First-principles data

Q: What does optB88-vdW give for Ga₄P₃N [P-43m]?
A: The volume is 18.5 Å3/atom.